{"formula": "C diffusion along the Σ5 (001) twist grain boundary in fcc Rh", "xc": "RPBE", "remark": "the same calculation in r2SCAN missed its lab check", "activation energy including any defect formation (along [310]) [eV]": 1.12}
{"formula": "Mn diffusion along the Σ3 (111)[1-10] symmetric tilt grain boundary in fcc Cu", "xc": "RPBE", "remark": "the same calculation in r2SCAN missed its lab check", "activation energy including any defect formation (along [1-10]) [eV]": 1.62, "activation energy including any defect formation (along [11-2]) [eV]": 1.62, "activation energy in the easiest direction minus the bulk's [eV]": -0.02, "activation energy in the easiest direction minus the bulk's, plus the segregation energy [eV]": -0.01}
{"formula": "C diffusion along the bcc Mo Σ5[001](310) STGB", "xc": "RPBE", "remark": "the same calculation in r2SCAN missed its lab check", "activation energy including any defect formation (along [001]) [eV]": 1.52, "activation energy including any defect formation (along [1-30]) [eV]": 1.52, "activation energy in the easiest direction minus the bulk's [eV]": 0.28, "activation energy in the easiest direction minus the bulk's, plus the segregation energy [eV]": -1.80}
{"formula": "diffusion of O through the fcc Al lattice", "xc": "GGA-PBEsol", "remark": "the same calculation in r2SCAN missed its lab check", "activation energy including any defect formation [eV]": 1.04}